Co2 O10 P3 (space group No. 2)
functional: r2SCAN+U
formation energy from the elements: -2.07 eV per atom

Cs1 Li1 O8 Os2 (space group No. 12)
functional: DFT-r2SCAN
formation energy from the elements: -1.36 eV per atom

Ga4 Ru2 Zr3 (space group No. 12)
functional: DFT-r2SCAN
formation energy from the elements: -0.59 eV per atom

Ag1 Ca3 In2 (space group No. 65)
functional: DFT-r2SCAN
formation energy from the elements: -0.48 eV per atom

Ag1 Al1 Ga1 (space group No. 12)
functional: DFT-r2SCAN
formation energy from the elements: 0.04 eV per atom

Ba2 Ga4 In1 Pt3 (space group No. 115)
functional: DFT-r2SCAN
formation energy from the elements: -0.76 eV per atom

Bi1 Ca1 Cl6 Li1 (space group No. 163)
functional: r2SCAN+rVV10
formation energy from the elements: -1.92 eV per atom

C$_{15}$H$_{18}$N$_4$O$_3$ (space group No. 4)
functional: r2SCAN+rVV10
formation energy from the elements: -0.14 eV per atom